At the r2SCAN molecular dynamics level, the recoil ejection of Cu from the surface of clean Cu(111) surface (outermost copper atom, bonded to 9 Cu neighbors in the surface, launched outward along the normal with 5.187 eV, 0.66 nm² surface cell at 0 K, one trajectory) (remark: may be off, as the trajectory didn't conserve energy well) shows an outward normal displacement of Cu at t = 14.41 fs of 0.56 Å, an outward normal displacement of Cu at t = 26.34 fs of 1.01 Å, an outward normal displacement of Cu at t = 41.77 fs of 1.55 Å, an outward normal displacement of Cu at t = 59.2 fs of 2.08 Å, an outward normal displacement of Cu at t = 76.1 fs of 2.52 Å and an outward normal displacement of Cu at t = 100.71 fs of 3.05 Å.